Simulation summary

At the DFT-PBEsol level, ordered V$_3$Sn$_{0.25}$Ge$_{0.25}$Si$_{0.5}$ in Fm$\bar{3}$ shows a mixing energy relative to V$_6$GeSi and V$_6$SnSi in the Pm$\bar{3}$ structure of -4.533 meV/atom.